Simulation summary

La7RuPt4 (space group Cm), neutral Pt-on-La antisite (site 6 of 7), 36-atom cell, from the pure elements
functional: r²SCAN
defect formation energy: 1.28 eV

ordered In₀.₂₅Ga₀.₇₅P (space group P4̄m2), neutral P-on-In antisite (P(In)), 32-atom cell, chemical potentials of the pure elements
functional: AM05
remark: doubtful: it includes the strain energy of another functional's geometry
defect formation energy: 2.13 eV

Al₇P₃As₄ (space group R3m), neutral Al vacancy (V(Al)) (site 1 of 7), 56-atom cell, chemical potentials of the pure elements
functional: HSE06
remark: doubtful: it includes the strain energy of another functional's geometry
defect formation energy: 4.83 eV

Pt₂B (space group Fddd), neutral Pt vacancy (V(Pt)), 24-atom supercell, B-rich conditions
functional: LDA
remark: doubtful: it includes the strain energy of another functional's geometry
defect formation energy: 1.75 eV

TaNbAsP (space group Cc), neutral Nb vacancy (site 1 of 2), 32-atom cell, from the pure elements
functional: HSE06
defect formation energy: 4.64 eV

CaCu5-type SrPt₅, neutral Pt vacancy (V(Pt)) (6-fold site), 36-atom supercell, Sr-rich conditions
functional: r²SCAN
defect formation energy: 0.30 eV

BaSrZnAs₂ (space group Cmc2₁), neutral Sr-on-Ba antisite (Sr(Ba)), 30-atom cell, chemical potentials of the pure elements
functional: PET-OMat-S (machine-learned potential)
defect formation energy: 0.07 eV

Ti₃InS₆ (space group P3̄m1), neutral S interstitial (Sᵢ), 30-atom cell, chemical potentials of the pure elements
functional: vdW-DF-C09
remark: doubtful: it includes the strain energy of another functional's geometry
defect formation energy: -0.54 eV

Al₃As₂Sb (space group Pm), neutral Sb vacancy (V(Sb)) (site 1 of 2), 48-atom cell, chemical potentials of the pure elements
functional: r2SCAN+D4
remark: doubtful: it includes the strain energy of another functional's geometry
defect formation energy: 3.51 eV

Y2Rh3PdIn2 (space group P3m1), neutral Pd-on-Rh antisite (next to 3 In, 1 Pd, 3 Rh and 4 Y), 32-atom cell, from the pure elements
functional: r²SCAN
defect formation energy: -0.47 eV

MgMn₂Rh₃ (space group P4/mmm), neutral Rh-on-Mn antisite (Rh(Mn)), 24-atom cell, chemical potentials of the pure elements
functional: HSE06
remark: doubtful: it includes the strain energy of another functional's geometry
defect formation energy: 1.07 eV

ordered Hf₀.₅Zr₀.₅S₀.₅Se₁.₅ (space group P2/m), neutral Se vacancy (V(Se)) (site 3 of 3), 24-atom cell, chemical potentials of the pure elements
functional: r2SCAN+rVV10
defect formation energy: 3.88 eV

CaCo3V4O12 (space group Im-3), neutral Co-on-V antisite, 40-atom cell, from the pure elements
functional: r2SCAN+rVV10
remark: doubtful: the run may have ended in a false, metastable or unconverged electronic or spin state
defect formation energy: 4.23 eV

Co2PdAl3 (space group P4/mmm), neutral Pd vacancy, 24-atom cell, from the pure elements
functional: SCAN
remark: doubtful: it includes the strain energy of another functional's geometry
defect formation energy: 1.97 eV

BaZnGa (space group P63/mmc), neutral Zn-on-Ga antisite, 24-atom cell, from the pure elements
functional: vdW-DF3-opt1
remark: doubtful: it includes the strain energy of another functional's geometry
defect formation energy: 0.48 eV

BaGaAl (space group P3m1), neutral Ba interstitial (Baᵢ), 54-atom cell, chemical potentials of the pure elements
functional: r2SCAN+SOC
remark: doubtful: it includes the strain energy of another functional's geometry
defect formation energy: 2.02 eV